Simulation summary

We ran HSE on GdSrF5 [C2/c] and found that its calculated band gap is 9.27 eV.